Simulation summary

[ωB97M-V//ωB97X-D3(BJ)] the gas-phase dissociation NiF(dmap)⁻ → Ni(dmap) + F⁻, dmap: 1-dimethylamino-2-propoxo (remark: not checked against measurements): D(0 K) = 2.75 eV